First-principles data

We ran HSE06 hybrid DFT on the (010) surface of Al3BNP3 (Cm) (8.7 Å film) and found that its surface energy is 0.5 J/m2.